Task: estimate the PBEsol (partly with r2SCAN force constants) + T-matrix and Boltzmann transport result for Mo on C's site in 4H-SiC (P63mc) (4H polytype, hexagonal (h) C site, charge +2, Mo relaxed off the site, like an interstitial beside a vacancy, no free-carrier scattering, averaged over directions) (remark: the same calculation in r2SCAN missed its lab check on dopants that give free carriers; the defect's scattering is probably a little low; from a small supercell, whose images affect the defect strongly).
Answer: defect concentration nd that lowers κL by 10% at room temperature 1.6e+18 per cm³ and defect concentration nd that lowers κL by 50% at room temperature 2.2e+19 per cm³

Q: What does r2SCAN + T-matrix and Boltzmann transport give for a vacancy on the N sublattice of c-BN (q = +3, without phonon-carrier scattering) (remark: this method missed its lab check on dopants that give free carriers; the defect's scattering is probably a little low; a lower structure may have been missed; this charge state may not be the stable one)?
A: The defect concentration nd that lowers κL by 10% at room temperature is 4.6e+18 per cm³ and the defect concentration nd that lowers κL by 50% at room temperature is 6e+19 per cm³.

Q: What does HSE06 (partly with r2SCAN force constants) + T-matrix and Boltzmann transport give for the point defect Ta_Ge in Ge (defect charge -1, spin moment 2 μB, phonon-electron scattering not included) (remark: the same calculation in r2SCAN missed its lab check on dopants that give free carriers; leaves out scattering by the defect's spin or reorientation; from a small supercell, whose images affect the defect strongly)?
A: The defect concentration nd that lowers κL by 10% at room temperature is 5.4e+18 per cm³ and the defect concentration nd that lowers κL by 50% at room temperature is 1.2e+20 per cm³.

Q: What does HSE06 (partly with r2SCAN force constants) + T-matrix and Boltzmann transport give for the point defect Au_Si in Si (q = -1, without phonon-carrier scattering) (remark: the same calculation in r2SCAN missed its lab check on dopants that give free carriers; rough, as its electronic state depends on the k-points; the force constants are rough)?
A: The defect concentration nd that lowers κL by 10% at room temperature is 6.9e+17 per cm³ and the defect concentration nd that lowers κL by 50% at room temperature is 2e+19 per cm³.

Q: What does PBEsol (partly with r2SCAN force constants) + T-matrix and Boltzmann transport give for the point defect H_As in aluminum arsenide AlAs (defect charge +2, H in a relaxed off-site position, scattering by free carriers excluded) (remark: the same calculation in r2SCAN missed its lab check on dopants that give free carriers; the defect's scattering is probably a little low)?
A: The defect concentration nd that lowers κL by 10% at room temperature is 2.3e+18 per cm³ and the defect concentration nd that lowers κL by 50% at room temperature is 2.9e+19 per cm³.

Task: estimate the PBEsol (partly with r2SCAN force constants) + T-matrix and Boltzmann transport result for the point defect Li_i in bixbyite In2O3 (Ia-3) (q = +1, without phonon-carrier scattering) (remark: the same calculation in r2SCAN missed its lab check on dopants that give free carriers; the defect's scattering is probably a little low).
Answer: defect concentration nd that lowers κL by 10% at room temperature 1.9e+20 per cm³

Task: estimate the HSE06 (partly with r2SCAN force constants) + T-matrix and Boltzmann transport result for the point defect Y_Ge in argutite (GeO2) (defects of charge -1, no scattering by free electrons or holes, mean over crystal directions) (remark: the same calculation in r2SCAN missed its lab check on dopants that give free carriers; the defect's scattering is probably a little low).
Answer: defect concentration nd that lowers κL by 10% at room temperature 2.5e+19 per cm³ and defect concentration nd that lowers κL by 50% at room temperature 4.3e+20 per cm³

Task: estimate the PBEsol (partly with r2SCAN force constants) + T-matrix and Boltzmann transport result for the point defect Ti_Hf in baddeleyite-type HfO2 (charge state 0, orientational average) (remark: the same calculation in r2SCAN missed its lab check; the host's anharmonic force constants fit less well than usual).
Answer: defect concentration nd that lowers κL by 10% at room temperature 1.6e+20 per cm³

Q: What does HSE06 (partly with r2SCAN force constants) + T-matrix and Boltzmann transport give for the point defect Co_B in c-BAs (defect charge -1, spin moment 3 μB, phonon-electron scattering not included) (remark: the same calculation in r2SCAN missed its lab check on dopants that give free carriers; leaves out scattering by the defect's spin or reorientation; from a small supercell, whose images affect the defect strongly)?
A: The defect concentration nd that lowers κL by 10% at room temperature is 4e+17 per cm³ and the defect concentration nd that lowers κL by 50% at room temperature is 4.6e+18 per cm³.

Q: What does PBEsol (partly with r2SCAN force constants) + T-matrix and Boltzmann transport give for Nb on Ga's site in beta-Ga2O3 (C2/m) (octahedral Ga site, charge +2, no free-carrier scattering, averaged over directions) (remark: the same calculation in r2SCAN missed its lab check on dopants that give free carriers; the defect's scattering is probably a little low)?
A: The defect concentration nd that lowers κL by 10% at room temperature is 4e+19 per cm³ and the defect concentration nd that lowers κL by 50% at room temperature is 7.2e+20 per cm³.

Q: What does r2SCAN + T-matrix and Boltzmann transport give for the point defect H_O in α-Al2O3 (R-3c) (defects of charge +1, no scattering by free electrons or holes, mean over crystal directions) (remark: this method missed its lab check on dopants that give free carriers; the defect's scattering is probably a little low)?
A: The defect concentration nd that lowers κL by 10% at room temperature is 1.1e+20 per cm³.

Q: What does r2SCAN + T-matrix and Boltzmann transport give for the point defect B_Ge in zinc-blende Ge0.5Si0.5 (modeled as ordered, charge state q = -1, no phonon scattering by electrons or holes) (remark: this method missed its lab check on dopants that give free carriers; the real, disordered material conducts heat much less well)?
A: The defect concentration nd that lowers κL by 10% at room temperature is 1.2e+19 per cm³ and the defect concentration nd that lowers κL by 50% at room temperature is 1.7e+20 per cm³.